First-principles data

AlCl3 adsorbed on Ru-precovered (22.3 nm⁻²) Al-terminated RuAl(100), surface cell area 1.07 nm²
functional: rev-vdW-DF2
remark: the surface itself rearranges; the layer rearranges into a lower form than its reference; an adsorbed state may be short-lived; it may split as it lands; the layer has a lower arrangement that the search missed; the layer is metastable
sum of net atomic Bader charges over the adsorbate: 0.05 e
change in work function due to adsorption: 0.35 eV
wavenumber of the stiffest harmonic adsorbate mode: 518 cm⁻¹

SiH3N(CH3)2 on silicon-terminated tetragonal WSi2(112) with a pre-existing CH3 coverage of 4.8 per nm², surface cell area 1.24 nm²
functional: rev-vdW-DF2
sum of net atomic Bader charges over the adsorbate: 0.00 e
change in work function due to adsorption: -0.11 eV
wavenumber of the stiffest harmonic adsorbate mode: 3001 cm⁻¹